Crystal	Case	Functional	Remark	¹¹⁵In NQCC (C_Q) [MHz]
amorphous InGaZnO4	In atom (bonded to 6 O at 2.08 to 2.40 Å), defect-free, quenched sample 6	r2SCAN with semicore states	such values missed their lab check, which had only other elements; a learned potential made the glass; the sign means little, as η is near 1	168